HISS run on Al vacancy near the interface of Si₃N₄ on polar Al₀.₂₅Ga₀.₇₅N surfaces, Al₀.₂₅Ga₀.₇₅N side of interface 1 (metal face (0001), against Si₃N₄), 3.2 Å deep, coordinated by 4 N (remark: one site in one model; the defect moves or rebonds away from this site; the same calculation in HSE06 missed its lab check) finished: (0/-1) charge transition level above the VBM of Al₀.₂₅Ga₀.₇₅N = 1.83 eV, (-1/-2) charge transition level above the VBM of Al₀.₂₅Ga₀.₇₅N = 2.31 eV
r²SCAN run on O interstitial at SiO₂/polar Al₀.₂₅Ga₀.₇₅N interfaces, 0.5 Å into the amorphous SiO2 from interface 2, the N face, (000-1), of Al0.25Ga0.75N against SiO2, bonded to 1 Ga + 1 Si at charge +2, bonded to 1 Ga + 1 Si at charge -2 (remark: one site in one model; a metastable level in HSE06; includes a wider rearrangement of the stack; an unsure charge correction; its depth differs with its charge; the same calculation in HSE06 missed its lab check) finished: (-1/-2) charge transition level above the VBM of Al₀.₂₅Ga₀.₇₅N = 0.42 eV
HSE06 run on Si on Ga's site with added H near the interface of Al2O3 on Al0.25Ga0.75N(0001), 3.4 Å into the Al0.25Ga0.75N from interface 1, the Ga face, (0001), of Al0.25Ga0.75N against Al2O3 (remark: one site in one model; the passivant doesn't stay bonded at the defect; this method missed its lab check) finished: (+2/0) charge transition level above the VBM of Al₀.₂₅Ga₀.₇₅N = 2.63 eV